DFT results

Calculations on an unsupported 6-cation-layer slab model of the rutile (P42/mnm) TiO₂ (110) surface (2×1 cell, bare, 1 Al on Ti sites and 1 F on O sites per 38 Å² cell, dopants in the middle layers) with r2SCAN+rVV10 (remark: not checked against measurements) yield a solution energy (taking up corundum and HF and giving off rutile TiO2 and H2O) of -0.448 eV per Al and a vacuum-level step change abs(ΔE_vac(doped) − ΔE_vac(undoped)) of 0.20 eV.

Calculations on a free-standing (111) slab of polar orthorhombic (Pca21) HfO₂ with 6 cation layers (polar axis c, with 1 × (OH⁻ added on the positive face and H⁺ added on the negative face), doped with 1 Al for Hf and 1 interstitial H per 45 Å² cell, dopants in the outermost cation layer at the polarization's negative face) with PBEsol on r2SCAN+rVV10 geometries (remark: not checked against measurements; includes a lasting rearrangement of the host) yield an Al solution energy with α-Al2O3 and H₂O as reactants and monoclinic HfO₂ as product of -0.308 eV per Al.

With one-shot HSE06 on r2SCAN+rVV10 orbitals and geometries, we obtain for a free-standing (-111) film of 6 cation layers cut from monoclinic (P21/c) ZrO2 (with 2 H2O taken up on each face, doped with 2 Al for Zr and 1 O vacancy per 44 Å² cell, dopants in the outermost cation layer) (remark: not checked against measurements; includes a lasting rearrangement of the host) an Al solution energy referenced to α-Al2O3 and m-ZrO₂ of 0.363 eV per Al.